β-bismuth monoiodide, Te substituting for I (Te(I)) (site 2 of 2), substituted fraction x = 1/12 | rVV10 (remark: doubtful) | M_tot per cell: 0.500 μB | highest spin magnetic moment among all atomic sites: 0.153 μB
Y₂GaAlN₄ (space group Cm, No. 8) | PET-OMAD-S (machine-learned potential) | highest phonon frequency at q = 0 for the cell used in the calculation: 684.9 cm^-1
AgCd (space group R3̄m, No. 166) | PBEsol | unit-cell edge length a: 4.681 Å | c-axis length: 5.753 Å | ρ_calc: 10.05 g/cm³ | average nearest-neighbor distance ⟨dNN⟩: 2.868 Å | average bond length from Cd to its 8 closest atoms: 2.870 Å
RuCoPd₂Si₈ (space group P2/m, No. 10), neutral missing Si atom (v(Si)) (next to 2 Co, 1 Pd, 1 Ru and 6 Si), 24-atom cell, μi = μi(pure element) | LDA | ΔEf: 2.21 eV
MgZn₂Cd₃O₆ (space group Cm, No. 8) | HSE06 (remark: doubtful: it includes the strain energy of another functional's geometry) | alloy formation enthalpy from the Cm parent compounds MgZn₅O₆ and MgCd₅O₆: 17.09 meV per atom
GaTeCl (space group Pnnm, No. 58), ultrathin sheet, 1-layer | r²SCAN+D3(BJ) | mh* (harmonic average over directions): 0.301 m_e
θ-aluminium oxide (space group C2/m, No. 12), (100) facet, film thickness 5.8 Å | WC (remark: doubtful: it includes the strain energy of another functional's geometry) | E_surf: 0.97 J m-2; vs measured: Al2O3 (phase not stated): mean surface energy 0.905 J/m² (polycrystal)
orthorhombic indium monosulfide (space group Pnnm, No. 58), neutral missing In atom (v(In)), supercell of 32 atoms, under indium-rich conditions | LDA (remark: doubtful: it includes the strain energy of another functional's geometry) | ΔEf: 3.44 eV
Si3Ge9N16 (space group P1) | PBE | unit-cell edge length a: 5.912 Å | cell length b: 8.159 Å | c-axis length: 8.164 Å
Ti2NbMoSi8 (space group C222) | r2SCAN | average DOS within approximately ±0.4 eV of the Fermi level: 0.320 states/eV per atom
theta-TaN (space group P-6m2), (11-20) surface, 7.3 Å film | r2SCAN (remark: doubtful: it includes the strain energy of another functional's geometry) | E_surf: 3.45 J m-2
w-boron nitride, (101̄0) facet, film thickness 8.8 Å | PBE | electron affinity (EA): 2.58 eV; vs measured: BN (cubic, F-43m): electron affinity -0.3 eV
BiSbTeSe₂, ultrathin sheet | PBE (remark: doubtful) | VBM depth below vacuum: 5.64 eV
W₃Ge₂Si₄ (space group Fmm2, No. 42), (010) facet, film thickness 20.6 Å | PBEsol | average DOS within approximately ±0.2 eV of the Fermi level: 0.405 states/eV per atom
indium sesquioxide (In₂O₃) (space group C2/m, No. 12) | SevenNet-0 (machine-learned potential) | heat of formation: -1.53 eV per atom; vs measured: In2O3 (cubic, Ia-3): formation enthalpy -925.79 kJ/mol (298.15 K)
HfTaC₂ (space group R3̄m, No. 166) | PBE | heat of formation: -0.86 eV per atom